When the transition state in the aqueous cleavage of the Si-Si bond of SiH2-Si on an edge of a ten-atom cage cut from silicon and capped with H, as on a (100) face (a cluster model of silicon) by HF with H3O⁺ (3 further explicit waters, etchant at 1 mol/L, its parts already together, direct path with no adduct; at this point: Si-F forms, Si-Si breaks and 4 H transfers) is calculated with ωB97M-V/SMD//B3LYP-D4, the WBI of the Si–Si bond to the leaving group is 0.12, the central Si atomic charge (IAO) is 0.86 e, the intrinsic atomic orbital (IAO) charge of the departing silicon is -0.29 e and the WBI of the forming Si–F bond is 0.54.
When the transition state in the aqueous oxidation of the Si-Si bond of Si(OH)-Si at a corner of a ten-atom cage cut from silicon and capped with H, as on a (111) face (a cluster model of silicon) by ClO⁻ (3 further explicit waters, etchant at 1 mol/L, one-step oxidation; at this point: 2 Si-O bonds form, Si-Si breaks and O-Cl breaks) is calculated with ωB97M-V/SMD//B3LYP-D4, the WBI of the Si–Si bond to the leaving group is 0.92, the central Si atomic charge (IAO) is 0.66 e, the intrinsic atomic orbital (IAO) charge of the departing silicon is 0.17 e and the WBI of the forming Si–O bond is 0.20.